DFT results

* cubic Ba2LuIrO6 (barium lutetium iridium oxide) (Fm-3m, cubic): DFT (r2SCAN) magnetic moment 0.20 μ_B/atom
* Ba3Nb2O7 (I4/mmm): DFT (r2SCAN) minimum over directions of the phonon-limited resistivity ρ at 300 K (r2SCAN, with SOC correction if any) 14.00 μΩ-cm
* orthorhombic Tb3ReB7 (terbium rhenium boride) (Cmcm, orthorhombic): DFT (r2SCAN) superconducting gap variation over the Fermi surface (r2SCAN) 70 %, coherence length ξ of the defect-free superconductor calculated with the r2SCAN functional 68 nm, r2SCAN London penetration depth λ_L in the clean limit 137 nm, electron–phonon coupling constant times mean square phonon energy in r2SCAN 926 meV², logarithmic average phonon frequency ω_log in r2SCAN 28.4 meV
* monoclinic In3AsP2 (Cc, monoclinic): DFT (r2SCAN) volume per atom 26.6 Å³/atom
* ilmenite magnesium metastannate: Boltzmann equation in the hybrid HSE06 wave-like tunneling fraction of κ_L at 300 K from the Boltzmann transport equation with HSE06 2.32 %, ratio of largest to smallest principal lattice thermal conductivity at 300 K from the phonon Boltzmann equation at the HSE06 level 1.10, LTC in the most thermally resistive direction at 300 K from the phonon Boltzmann equation at the HSE06 level 12.06 W/(m·K), HSE06 mean relative line width of the phonon modes at 300 K from the Peierls-Boltzmann equation 1.35 %, mean phonon thermal conductivity at 300 K from Boltzmann transport with the HSE06 hybrid functional 12.86 W/(m·K), orientation-averaged phonon thermal conductivity at 300 K for a crystallite size of 20 nm, calculated with the HSE06 hybrid functional 3.99 W/(m·K) [experiment: MgSnO3 (phase not stated): thermal conductivity = 0.0808 W/(cm K) (321.7 K, bulk density 5.18 g/cm3, water absorption 0.26%)]
* tetragonal zinc manganite (ZnMn2O4) (I41/amd, tetragonal): hybrid DFT (HSE06) ΔE_f -1.85 eV atom⁻¹ [experiment: formation enthalpy = -1337 kJ/mol, or -1.9796 eV/atom (hetaerolite, 298.15 K)]
* rhombohedral CsBaBr3 (cesium barium bromide) (R3c, rhombohedral): r2SCAN+rVV10 ΔE_f -2.28 eV atom⁻¹
* scheelite SrWO4 (I41/a): hybrid DFT (HSE06) calculated E_g^dir 6.18 eV, density ρ 6.27 g/cm³, energy above the convex hull of competing phases -134 meV atom⁻¹ [experiment: density = 6.35 g/cm³ (scheelite, calculated from X-ray cell)]
* Na2ZnSi2O6 (Fdd2): HISS calculated electronic band gap at the HISS level 6.87 eV, calculated HISS minimum direct gap minus fundamental gap 0.06 eV
* tetragonal Cd4OF6 (P42/nmc, tetragonal): DD-RSH-CAM with spin-orbit coupling calculated DD-RSH-CAM minimum direct gap minus fundamental gap 0.00 eV
* tetragonal AgCu2PS4 (I-42m, tetragonal): hybrid DFT (HSE06) calculated band-gap energy 2.54 eV
* trigonal Ca2In2SeS4 (P-3m1, trigonal): r2SCAN+rVV10 r2SCAN phonon thermal conductivity in the a direction at 300 K from Boltzmann transport theory 9.95 W/(m·K), BTE-calculated b-direction phonon thermal conductivity κ_ph at 300 K in r2SCAN 9.95 W/(m·K), κ_ph ∥ c (300 K, BTE, r2SCAN) 2.03 W/(m·K), Λ_50 at 300 K (phonon BTE, r2SCAN) 40.3 nm, r2SCAN-BTE orientationally averaged lattice thermal conductivity at 300 K in the isotopically pure limit 7.38 W/(m·K), Γ_4ph/Γ_total of heat-carrying phonons at 300 K (r2SCAN, BTE) 10.2 %
* cubic GdRhTe (gadolinium rhodium telluride) (F-43m, cubic), temperature: 300, mass of: Rh, mass: 25.0: Boltzmann equation in r2SCAN, with Rh's mass set to 25 average phonon linewidth-to-frequency ratio at 300 K from the r2SCAN Boltzmann transport equation with the mass of one element modified 1.68 %, relative coherence contribution to the lattice thermal conductivity at 300 K (BTE, r2SCAN, one element's mass changed) 0.75 %, 4-phonon to total scattering rate ratio τ_4ph⁻¹/τ_tot⁻¹ for heat-carrying modes with one element's mass rescaled (phonon BTE, r2SCAN, 300 K) 6.6 %, mean free path above which phonons carry half of the heat at 300 K (Boltzmann transport equation, r²SCAN, altered mass for one element) 42.0 nm
* orthorhombic Ca5Sb2Te2 (Cmce, orthorhombic): DFT (r2SCAN) bulk modulus B_0 38 GPa
* Ti2InN MAX phase: Meep, on r2SCAN+rVV10 wire-grid polarizer extinction ratio at 365 nm 25.0 dB, transmission of the wire grid at 365 nm 65 %
* triclinic CeHf7O16 (cerium hafnium oxide) (P1, triclinic), (001) surface: r2SCAN+rVV10 surface energy 1.78 J m⁻²